formula & case & theory & remark & Fermi-referenced Hf 4f binding energy of the solid minus the vacuum-referenced value for HfF4 gas [eV] \\
\hline
monoclinic HfO2(010) between W(110) electrodes & Hf atom (bonded to 6 O at 1.99 to 2.31 Å; 3.1 Å into the monoclinic HfO2(010) from the electrode's outer plane) in a stack & LAK ΔSCF on r²SCAN geometries & atoms' shifts narrowly missed their lab check; one small model of the interface; a final state screened by an electron from the metal, up to 1 eV under the poorly screened one; the oxide's binding energies are probably too high & -8.73 \\
metal-insulator-metal stack of monoclinic (010) HfO2 with (001) TiN electrodes & Hf atom (bonded to 5 O at 2.00 to 2.13 Å and 2 N at 2.19 to 2.62 Å; bonded to the added N; 2.7 Å into the monoclinic HfO2(010) from the electrode's outer plane) at interstitial N (2.1 Å into the monoclinic HfO2(010) from the electrode's outer plane) in a stack & PBEsol ΔSCF on r²SCAN geometries & atoms' shifts narrowly missed their lab check; one small model of the interface; the stack has a lower, rebuilt form; includes a wider rearrangement of the stack; atoms move off their sites; a final state screened by an electron from the metal, up to 1 eV under the poorly screened one; the oxide's binding energies are probably too high & -9.01 \\
pair of Pt(111) electrodes separated by amorphous HfO2 & Hf atom (bonded to 6 O at 2.04 to 2.32 Å and 1 Pt at 3.44 Å; 3.3 Å into the amorphous HfO2 from the electrode's outer plane) in a stack & LAK ΔSCF on r²SCAN geometries & atoms' shifts narrowly missed their lab check; one small model of the interface; the stack has a lower, rebuilt form; the oxide's binding energies are probably too high & -9.07 \\